{"compound": "NaYSn₂Se₄", "space_group": "C2/m, No. 12", "method": "HSEsol", "total magnetic moment per atom [μ_B/atom]": 0.00}
{"compound": "CsAlF4", "space_group": "P-62m", "method": "r²SCAN+rVV10", "total magnetic moment per atom [μ_B/atom]": 0.00}